Crystal	Symmetry	Case	Theory	Largest shift of a host atom [Å]
tetragonal CuAu<sub>6</sub>Pd	P4/mmm	neutral Cu<sub>i</sub>, supercell of 32 atoms	r2SCAN	1.054
orthorhombic GaPd<sub>2</sub>Sc<sub>2</sub>	Immm	neutral Ga<sub>i</sub>, supercell of 30 atoms	r2SCAN	2.697
triclinic In<sub>4</sub>Mg<sub>4</sub>Ba<sub>5</sub>	P-1	neutral H<sub>i</sub>, supercell of 26 atoms	r2SCAN	0.121
monoclinic Zn<sub>5</sub>Pd<sub>6</sub>Fe	C2/m	neutral He<sub>i</sub>, supercell of 24 atoms	PBEsol	0.339
trigonal Sn<sub>2</sub>AlBa<sub>3</sub>O<sub>9</sub>	P-3m1	neutral H<sub>i</sub>, supercell of 30 atoms	r2SCAN	0.220
trigonal FeMgRb<sub>2</sub>H<sub>6</sub>	P-3m1	neutral Fe<sub>i</sub>, supercell of 60 atoms	HSE06	0.874
tetragonal Ca<sub>5</sub>Ge<sub>3</sub>	I4/mcm	neutral He<sub>i</sub>, supercell of 32 atoms	r2SCAN	0.060
Nb13Au3	Pmmm	neutral C interstitial, 32-atom cell	PBEsol	0.382
tetragonal Nb<sub>7</sub>Ta	I4/mmm	neutral N<sub>i</sub>, supercell of 32 atoms	r2SCAN	0.357
monoclinic Al<sub>3</sub>W	C2/m	neutral H<sub>i</sub>, supercell of 32 atoms	r2SCAN	0.117
MnAgZn	P4/nmm	neutral C interstitial, 24-atom cell	r2SCAN	0.497
monoclinic Al<sub>5</sub>GaN<sub>5</sub>P	Cm	neutral Va<sub>Al</sub> (site 2 of 5), supercell of 36 atoms	r2SCAN	0.543